pair of bare Mo(110) and, as its reference, amorphous SiO2 with 4.1 OH/nm², initial uptake of tetrakis(dimethylamido)zirconium with no inhibitor, precursor gas at 10 Pa; transition-state theory on r2SCAN+rVV10 (no better than guessing on published processes) (remark: this method missed its lab check on sticking probabilities; first steps on ideal surfaces, not a film's selectivity; one patch of a glass that a learned potential made; the slab has a lower form; this approach missed its lab check on selectivity; uptake on Mo(110) may be too high; uptake on SiO2 may be too high); log10 of the uptake selectivity for Mo(110) over SiO2 (ratio of rates) at 150 °C: 0.0; log10 of the uptake selectivity for Mo(110) over SiO2 (ratio of rates) at 250 °C: 0.0; log10 of the uptake selectivity for Mo(110) over SiO2 (ratio of rates) at 350 °C: 0.0